DFT results

formula  case  theory  remark  EB(In 3d) − ⟨EB(In 3d, defect-free film)⟩ [eV]
InGaZnO₄ in the amorphous state  In atom (with a share of the trapped electrons; neighbours O at 2.13, 2.21, 2.32 and 2.35 Å; nearest metal Zn at 2.89 Å; 3.44 Å from the defect) at an O vacancy holding one H (charge -1; as H on metal; the missing O was bonded to 1 In, 1 Ga and 2 Zn; nearest metals Ga at 1.7 Å, Zn at 2.0 Å, Zn at 2.4 Å, In at 3.1 Å and Ga at 3.2 Å)  LAK ΔSCF on r2SCAN geometries  not checked against measurements; a learned potential made the glass; it may ionize in a larger cell; metals trap two of the electrons, and in HSE06 such forms are almost never as stable as charge +1; without the cell's charged background, about 0.2 eV higher per unit of positive charge  -0.72